{"formula": "initially clean a-Al2O3 after O → 2 Cl exchange at 5.4 O sites per nm²", "case": "removal of one surface atom as AlCl3(g), A = 1.11 nm² per surface cell", "xc": "r2SCAN+rVV10", "remark": "not checked against measurements; a rebuilt layer, which a real surface needn't reach; an upper bound; one patch of a glass that a learned potential made", "removal energy (at the easiest site found, with any ligands taken from the surface) [eV]": 1.48}
{"formula": "originally adsorbate-free amorphous HfO2 following an uptake of 7.5 HCl per nm²", "case": "removal of one surface atom as H2O(g), A = 1.20 nm² per surface cell", "xc": "r2SCAN+rVV10", "remark": "not checked against measurements; a rebuilt layer, which a real surface needn't reach; an upper bound; one patch of a glass that a learned potential made", "removal energy (at the easiest site found, with any ligands taken from the surface) [eV]": 0.53}
{"formula": "bare TiN(100) following bromine adsorption, 16.8 × 10¹⁴ cm⁻² Br added", "case": "removal of one surface atom as Ti(g), A = 0.71 nm² per surface cell", "xc": "rev-vdW-DF2//r2SCAN+rVV10", "remark": "not checked against measurements; a rebuilt layer, which a real surface needn't reach; an upper bound; the slab may be too thin", "removal energy (at the easiest site found, with any ligands taken from the surface) [eV]": 11.23}
{"formula": "initially bare Si(111), with adatoms and rest atoms (2×2), after adsorbing 11.7 H per nm²", "case": "removal of one surface atom as SiH4(g), 1.53 nm² cell", "xc": "r2SCAN+rVV10", "remark": "not checked against measurements; a rebuilt layer, which a real surface needn't reach; an upper bound", "removal energy (at the easiest site found, with any ligands taken from the surface) [eV]": 2.51}